tetragonal Ta₅Pd₂ intermetallic in I4/mmm, tetragonal, point defect Hf(Ta) (next to 5 Pd and 9 Ta), 1 in 25
functional: optPBE-vdW
D(E) averaged from about 0.4 eV below to about 0.4 eV above EF: 0.881 states/eV per atom

tetragonal Al₃AsSb₂ in I-4m2, tetragonal, (100) face, 4.3 Å film
functional: HSE06
average nearest-neighbor distance: 2.514 Å
film thickness t from the outermost nuclear positions: 3.173 Å
shortest interatomic distance: 2.385 Å

orthorhombic MgPd₆Zn₅ intermetallic in Cmmm, orthorhombic
functional: r2SCAN+D3(BJ)
formation energy per atom: -0.6 eV/atom

WC-type NbN in P-6m2, hexagonal, point defect Sn(Nb), 1 in 18
functional: vdW-DF2
energy of substitution: 5.3 eV

rhombohedral Al₄CdP₄Se in R3m, rhombohedral, point defect Alᵢ (q = 0), 40-atom cell, from the pure elements
functional: WC
remark: doubtful: it includes the strain energy of another functional's geometry
defect formation enthalpy ΔHf: 2.9 eV

tetragonal Pt₄AuCu intermetallic in P4/mmm, tetragonal
functional: LDA
remark: doubtful: it includes the strain energy of another functional's geometry
formation energy per atom: 0.0 eV/atom

orthorhombic AgAsS in Pnma, orthorhombic, (001) face, 8.9 Å film
functional: HLE17
E_vac − EF: 5.9 eV

zinc-blende CdS in F-43m, C substituting for S, 1 in 16
functional: PBEsol
total spin moment ms of the cell: 2 μ_B
maximum site-projected spin moment: 0.323 μ_B